Calculations on N₂ adsorbed on Ru(0001) precovered with 1.3 dmpd per nm² (1.59 nm² cell, dmpd: 2,4-dimethylpentadienyl) with RPBE//rev-vdW-DF2 (remark: the same calculation in rev-vdW-DF2 missed its lab check on clean surfaces) yield an adsorption energy, with more negative values meaning stronger binding of -0.29 eV.
Calculations on the reaction Hf(N(CH3)2)3Cp(NH)* → Hf(N(CH3)2)3(Cp)* + NH* on Hf/N-terminated HfN(100) with optB88-vdW//rev-vdW-DF2 (remark: this method puts whole depositions too far uphill) yield a reaction energy at infinite separation of the adsorbed species of 2.03 eV.
Calculations on one impact of a neutral 75 eV Ar atom on fluorinated monoclinic HfO2(-111), with 18.3 F per nm² (incident along the normal, aimed at a point 0.1 Å from the middle of the widest gap between the top atoms, on a line that passes 1.73 Å from F 1.0 Å above the top and 1.85 Å from F 0.3 Å above the top, slab at 0 K, at the moment of the greatest force on the projectile) with r2SCAN molecular dynamics (remark: one trajectory, not a mean) yield a force experienced by the projectile of 187.4 eV/Å, a distance r from the incident particle to the nearest Hf atom of 1.31 Å, a projectile position along the inward surface normal, with the highest host atom as zero of -0.67 Å and a projectile kinetic energy of 10.31 eV.
Calculations on hexagonal CdS [P6₃mc, no. 186] (wurtzite phase, under pure shear stress on the (101̄0) plane in the [1̄21̄0] direction) with r²SCAN yield a true stress in shear at 1.4% strain of 0.23 GPa, a true stress in shear at 3.5% strain of 0.57 GPa, a true stress in shear at 7% strain of 1.11 GPa, a true stress in shear at 10.5% strain of 1.59 GPa, a true stress in shear at 14% strain of 1.99 GPa and a true stress in shear at 17.5% strain of 2.30 GPa.
Calculations on an O atom (bonded to 3 In and 1 Zn at 1.98 to 2.36 Å) in amorphous In-Ga-Zn-O (In:Ga:Zn = 2:1:3) (pristine, quenched model 4) with HSE06 on r2SCAN geometries (remark: such values missed their lab check; a learned potential made the glass) yield a ¹⁷O quadrupolar coupling constant C_Q of -2.01 MHz.
With LAK on r2SCAN geometries, we obtain for an O atom (bonded to 4 In; 2.90 Å from the defect) at an O vacancy (charge 0; the missing O was bonded to 3 In and 1 Ga; nearest metals Ga at 1.7 Å, In at 1.9 Å, In at 2.4 Å, In at 2.9 Å and In at 3.5 Å) in amorphous In-Ga-Zn oxide (In:Ga:Zn = 10:1:1) (remark: such values missed their lab check; a learned potential made the glass) a ¹⁷O quadrupolar coupling constant C_Q of 2.00 MHz.
With r²SCAN, we obtain for F on O's site in amorphous In-Zn oxide (In:Zn = 1:1) (charge +1, as a fluoride ion, with F bonded to Zn at 2.06 Å, In at 2.23 Å, In at 2.26 Å) (remark: a learned potential made the glass) a highest harmonic vibrational frequency of the defect atoms (host fixed) of 364 1/cm and a Bader charge of that F of -0.80 e.
Calculations on thermal ALD of Al3Ta on Al-terminated Al3Ta(110) from TaCp(CO)4, then AlCl3, then H2 (doses: 10 Pa for 2 s then 100 Pa for 10 s then 100 Pa for 10 s, with 5 s purges) with a mean-field microkinetic model on RPBE//rev-vdW-DF2 (worse than guessing on published processes) (remark: this model missed its lab check; the model has no sink for the precursor's carbon, so any that stays limits growth; saturation is unsure, as dense layers rebuild the surface; no growth of Al3Ta; that may be false, as this functional puts deposition too far uphill) yield a net number of Al atoms deposited per unit area per cycle at 200 °C of -0.060 atoms/nm² and a net number of Ta atoms deposited per unit area per cycle at 200 °C of 0.00 atoms/nm².
Calculations on the reaction Ni(CH2CHCH)* → Ni* + CH2CHCH* on Ni-terminated δ-Ni2Si(100) (axes b < a < c) precovered with 8.6 SiCl per nm² (in-plane cell area 1.05 nm²) with optB88-vdW//rev-vdW-DF2 (remark: the same calculation in rev-vdW-DF2 missed its lab check on clean surfaces' barriers; the layer rearranges into a higher form than its reference, and a lower one may exist; the layer has a lower arrangement that the search missed; the barrier may be far too high, as the path may not begin at the reactant's lowest pose; the saddle has no imaginary mode on a rigid slab) yield a reaction barrier measured from the adsorbed reactant of 2.49 eV.
Calculations on polar orthorhombic (Pca21) Hf0.5Zr0.5O2 with Se on 6.25% of the anion sites (stress-free, one quasi-random Hf16Zr16O60Se4 cell, uniform polarization reversal with oxygen crossing the cation planes, through Pbcm) with GGA-PBEsol (remark: the same calculation in r2SCAN+rVV10 missed its lab check; real films switch at far lower fields) yield an intrinsic Ec from the steepest slope of the path (forward) of 7.9 MV/cm and an intrinsic coercive field from the maximum slope of the switching path, backward of 7.0 MV/cm.
With r2SCAN+rVV10, we obtain for the etch step (*O)3Si(CH3) + CF3(g) → (*O)3Si(CH2•) + CHF3(g) (CF3• taking H) on hydroxylated α-cristobalite SiO₂(101) (4.9 OH/nm², single silanols) (simulation cell of 1.63 nm²) a highest occupied eigenvalue of the reacted slab, referenced to the vacuum level, with no gas-phase products present of -6.39 eV, a position of the slab's lowest empty electronic level after the step and loss of any gaseous product (vacuum level set to zero) of -3.16 eV and a post-reaction outward dipole of the simulation cell minus that of the pre-reaction surface (any gas-phase product excluded) of 0.00 e Å.
Calculations on a freestanding NW (wire axis ∥ [100], D = 0.83 nm) of tetragonal Ta₂Si [I4/mcm, no. 140] (21-atom Ta₁₄Si₇ repeat unit) with PBEsol on rescaled r2SCAN geometries (remark: not checked against measurements) yield a per-atom excess energy E_exc vs. bulk (0 K) of 1.447 eV per atom and a (E − E_bulk)/A at 0 K (A the nominal surface area) of 3.04 J/m2.